Computed values

r2SCAN+rVV10 run on CrKr2F10 [R-3m, rhombohedral] finished: computed band gap = 1.27 eV